DFT results

r²SCAN+D4 run on C10H10F6IN2P (space group C2/m) (remark: doubtful) finished: hole mass (harmonic mean over directions) = 1.686 m_e
GGA-PBEsol run on LuGaB2O6 (space group R-3) finished: hole mass (harmonic mean over directions) = 1.779 m_e, shear modulus (Hill average) = 82.27 GPa, Young's modulus (Hill average) = 213.7 GPa, elastic constant C11 = 353.8 GPa, elastic constant C12 = 138.9 GPa
r²SCAN run on HgMg2SeTe2 (space group C222) finished: hole mass (harmonic mean over directions) = 0.415 m_e
GLLB-SC run on α-CF4 (space group C2/c), at 6 GPa (remark: doubtful) finished: hole mass (harmonic mean over directions) = 5.528 m_e
rVV10 run on C9H11ClN2O (space group P-1) (remark: doubtful) finished: hole mass (harmonic mean over directions) = 1.806 m_e
r²SCAN run on Rb2LiAuH6 (space group I4/mmm) finished: hole mass (harmonic mean over directions) = 0.881 m_e
r²SCAN run on In2Al5P3As4 (space group R3m), at 3 GPa finished: hole mass (harmonic mean over directions) = 0.294 m_e
LDA run on NaCdAsO4 (space group I-4), on the lattice of NaZnAsO4 finished: hole mass (harmonic mean over directions) = 2.295 m_e
GLLB-SC run on C16H24B2P2 (space group P-1), at 2 GPa finished: hole mass (harmonic mean over directions) = 1.763 m_e
LDA run on CH3Cl (space group P2_1/c) finished: hole mass (harmonic mean over directions) = 2.870 m_e
LDA run on GaAlBP3 (space group Cm), on the lattice of GaAlBAs3 finished: hole mass (harmonic mean over directions) = 0.244 m_e
LDA run on rhombohedral LaAlO3 (space group R-3c), +4.5% shear strain between [0001] and [11-20] finished: hole mass (harmonic mean over directions) = 1.415 m_e
r²SCAN run on Cs2TiWN4 (space group I-4) (remark: doubtful) finished: hole mass (harmonic mean over directions) = 0.601 m_e
GGA-PBEsol run on H2CdF4 (space group C2/m), at 7.5 GPa finished: hole mass (harmonic mean over directions) = 2.666 m_e
LDA run on C2H4N2O2 (space group P21/c), at 6 GPa finished: hole mass (harmonic mean over directions) = 2.433 m_e
TASK run on HgInBr4 (space group P-1) finished: hole mass (harmonic mean over directions) = 1.404 m_e
r²SCAN run on Mg2Hg2ZnS5 (space group R3m) finished: hole mass (harmonic mean over directions) = 0.394 m_e
r²SCAN+D3(BJ) run on LiH3NBr (space group P21) finished: hole mass (harmonic mean over directions) = 1.459 m_e
SCAN run on Mg2In2O5 (space group P6_3/mmc) (remark: doubtful) finished: hole mass (harmonic mean over directions) = 3.490 m_e
SOGGA run on RbAs4N3O6 (space group P6/mmm) finished: hole mass (harmonic mean over directions) = 2.019 m_e, median energy of the optical transitions = 7.038 eV
vdW-DF2 run on C34H44 (space group P-1), at 4.5 GPa (remark: doubtful) finished: hole mass (harmonic mean over directions) = 3.676 m_e
GGA-PBEsol run on BaSrGeS4 (space group P2_1/m), -1.6% uniaxial strain along [100] finished: hole mass (harmonic mean over directions) = 0.569 m_e, energy relative to the unstrained cell = 0.918 meV/atom, uniaxial stress, positive in tension = -0.588 GPa
LDA run on Bi4S3Te3 (space group Cm), -3% biaxial strain in the (0001) plane finished: hole mass (harmonic mean over directions) = 0.335 m_e
r²SCAN run on RbIn3I4 (space group Cmmm) (remark: doubtful) finished: hole mass (harmonic mean over directions) = 0.296 m_e